Simulation summary

formula, functional, remark, standard deviation over sites beside voids of the energy as two hydroxyls less that as the whole molecule [eV]
one extra H2O molecule (intact or dissociated into two OH groups) in amorphous In-Ga-Zn-O (In:Ga:Zn = 1:4:1), DD-PBE0, "a learned potential made the glass; not checked against measurements, and a related check on crystals missed", 0.37